DFT results

Formula	Symmetry	Case	Theory	Remark	Conduction-band effective mass [mₑ]	expt.
KNaZn2F6	Fm-3m, No. 225	-	LDA	-	0.44	-
Sr2HfSnO6	P4/mcc, No. 124	-	GGA-PBE	-	0.46	-
LiLaV2O7	I-4m2, No. 119	-	r²SCAN	-	0.49	-
ZrS2	P-3m1	-1.5% biaxial strain in the (0001) plane, other dimensions held	PBE+D3(BJ)	-	0.49	-
moschelite (HgI)	I4/mmm	at 3 GPa	rev-vdW-DF2	-	0.14	-
Y2WO6	Cmce, No. 64	-	rSCAN	doubtful	0.47	-
high-temperature tetragonal NbPO5	-	-	GGA-PBEsol	doubtful	1.64	-
ZrTiCl8	P2, No. 3	+1% biaxial strain in the (001) plane	r²SCAN	doubtful	5.68	-
MgZn3O4	P3m1, No. 156	-	GGA-PBE	-	0.20	-
orthorhombic BaTiO3	-	+3% uniaxial strain along [100]	GGA-PBE	-	0.85	unstrained BaTiO3 (phase not stated): electron mass 10 m_e (smallest effective mass, slightly oxygen-deficient)
Sn3N4	P31c, No. 159	-	r²SCAN	-	0.11	-
WMo3S8	Pmm2	-	GFN1-xTB (tight binding)	doubtful: it relaxed to a cell whose proportions differ from the given one's by over 8%	0.83	-
TaVMoO8	Cm	-2% uniaxial strain along [001]	r²SCAN	-	1.17	-
Sr2TiSnO6	I4/m, No. 87	at 6 GPa	r²SCAN	doubtful	0.77	-
ZnCl2	R-3m, No. 166	-	LDA+SOC	-	0.34	-
La2Zr2O7	Fd-3m, No. 227	-	GGA-PBEsol	-	0.95	-
Sn4SSeTe2	Pm	-	rev-vdW-DF2	doubtful: the gap is so narrow that the bands may be inverted	0.10	-
InGaS2	P-6m2	-	LDA	-	0.15	-
Sc2InGa3N6	Pm, No. 6	+1% biaxial strain in the (001) plane	GGA-PBEsol	doubtful: the gap is so narrow that the bands may be inverted	0.21	-
Si3As4	P-43m, No. 215	on the lattice of Ge3As4	LDA	-	0.30	-
HfTiS4	Pc	-	AM05+U	doubtful	2.54	-
PbAl2TiO6	P4/mmm	-	mBJ	doubtful	1.16	-
ScTaO4	Cmc21	-	GGA-PBEsol	-	2.03	-
defect chalcopyrite HgGa2Se4	I-4, No. 82	+1.5% uniaxial strain along [001]	GGA-PBE	-	0.11	-